First-principles data

r2SCAN+rVV10 with independent particles and HSE06's gap predicts that SnSbTe2Cl [R3m] has an electronic permittivity by independent particles of 17.90, a spread of the onset of absorption between polarisations of 0.00 eV and an absorption coefficient at 589 nm of 47.45 per μm.
r2SCAN with independent particles and r2SCAN's gap gives MgCdSn2P4 [I-42m, no. 121] an electronic permittivity by independent particles of 9.94 and a spread of the onset of absorption between polarisations of 0.24 eV.
r2SCAN+rVV10 with independent particles and HSE06's gap gives RbAgBr2 [Cmcm, no. 63] an electronic permittivity by independent particles of 3.32, a Abbe number of 20.3, a spread of the onset of absorption between polarisations of 0.37 eV, a limiting solar efficiency of a film 500 nm thick of 2.0 % and an absorption coefficient at 589 nm of 0.00 per μm.
r2SCAN with independent particles and HSE06's gap predicts that ilmenite-type CdGeO3 has an electronic permittivity by independent particles of 3.87, a Abbe number of 30.9, a spread of the onset of absorption between polarisations of 0.19 eV and an absorption coefficient at 589 nm of 0.00 per μm.